Ge_{Bi} (site 2 of 2) in copper bismuth telluride CuBi₄Te₇ (P3̄m1, trigonal) (1 in 12) was studied in TM, where its density of states N(E) averaged over approximately EF ± 0.4 eV equals 0.522 states/eV per atom. Va_{Mn}⁰ (14-fold site) in manganese carbide Mn₄C (Pm3̄m, cubic) (40-atom cell) was studied in DFT (PBEsol) (remark: doubtful), where its density of states N(E) averaged over approximately EF ± 0.4 eV equals 0.809 states/eV per atom and its spin polarisation in the vicinity of the Fermi level equals 40.29 %. the Ba-Ag-Pd-Zn compound BaAgPdZn₂ (F222, orthorhombic) was studied in DFT (r2SCAN), where its density of states N(E) averaged over approximately EF ± 0.4 eV equals 0.426 states/eV per atom. Within DFT (r2SCAN), Nb_{Mo} in D019 MoCo₃ (P6₃/mmc, hexagonal) (1 in 6) is found to have a density of states N(E) averaged over approximately EF ± 0.4 eV of 0.685 states/eV per atom, a spin polarisation in the vicinity of the Fermi level of -2.01 %, a total magnetic moment per cell of 10.39 Bohr magnetons and a highest spin magnetic moment among all atomic sites of 0.783 Bohr magnetons. the bismuth cobalt oxide BiCoO₃ (Pnma, orthorhombic) was studied in DFT (PBEsol), where its density of states N(E) averaged over approximately EF ± 0.4 eV equals 0.533 states/eV per atom. Within DFT (PBEsol), In substituting for Ru (site 1 of 2) in 9R-BaRuO3 (R-3m) (1 in 6) is found to have a density of states N(E) averaged over approximately EF ± 0.4 eV of 0.568 states/eV per atom. Within DFT (r2SCAN), CuNiAl3 (Cmcm) is found to have a density of states N(E) averaged over approximately EF ± 0.4 eV of 0.367 states/eV per atom. Within r2SCAN+SOC, a neutral Cu vacancy in SrRuCuO5 (C2/c) (32-atom cell) is found to have a density of states N(E) averaged over approximately EF ± 0.4 eV of 0.586 states/eV per atom. V2Cr3 (I4/mmm) was studied in DFT-LDA, where its density of states N(E) averaged over approximately EF ± 0.4 eV equals 0.769 states/eV per atom. Within DFT (PBEsol), Te_{P} (4-fold site) in lanthanum rhodium phosphide LaRh₂P₂ (Fmmm, orthorhombic) (1 in 12) is found to have a density of states N(E) averaged over approximately EF ± 0.4 eV of 0.427 states/eV per atom. Within HISS, Y_{La} (14-fold site) in La-Ir compound La₃Ir₂ (R3̄, rhombohedral) (1 in 18) is found to have a density of states N(E) averaged over approximately EF ± 0.4 eV of 0.620 states/eV per atom. Within hybrid DFT (HSE06), Y_{Sn}⁰ in Y-Pd-Sn compound YPd₅Sn (P4/mmm, tetragonal) (28-atom cell) is found to have a density of states N(E) averaged over approximately EF ± 0.4 eV of 0.203 states/eV per atom. Within hybrid DFT (HSE06), Sr_{Ba} in barium scandium palladium antimonide Ba₂ScPd₄Sb₃ (C222, orthorhombic) (1 in 6) is found to have a density of states N(E) averaged over approximately EF ± 0.4 eV of 0.421 states/eV per atom. Within DFT (PBEsol), LaB₇C (P6̄m2, hexagonal) is found to have a density of states N(E) averaged over approximately EF ± 0.4 eV of 0.382 states/eV per atom and a highest Γ-point phonon frequency of the simulation cell of 1112 1/cm. Within hybrid DFT (HSE06), Va_{Hf}⁰ in Hf-Cu-Al compound HfCuAl₂ (P4/mmm, tetragonal) (32-atom cell) is found to have a density of states N(E) averaged over approximately EF ± 0.4 eV of 0.318 states/eV per atom. In_{Cu} in rhombohedral LaCuO₃ (1 in 8) was studied in hybrid DFT (HSE06) (remark: doubtful: the cells may differ in a second way, such as a distortion that only some of them made, so their differences needn't come from the stated change), where its density of states N(E) averaged over approximately EF ± 0.4 eV equals 0.120 states/eV per atom.